Simulation summary

| Formula | Case | Method | Remark | Core-level C 1s binding energy (from the vacuum level of the adsorbate-free surface, calibrated to one measured line) [eV] |
|---|---|---|---|---|
| (101)-oriented α-cristobalite SiO2 with a single-silanol surface concentration of 4.9 × 10¹⁴ cm⁻² | C atom (in C6H19N3Sb; bonded to 3 H and N; C-N 1.45 Å; one of 4 alike) of reacted Sb(NMe2)3 (turned into C6H19N3Sb (with H from the slab, on O)), θ = 0.61 nm⁻² | HSE06 ΔSCF on r2SCAN+rVV10 geometries | its lab check passed, but had no case like this; other products may be lower; less sure, as electrons probably drifted into a level that the hole pulls down | 291.29 |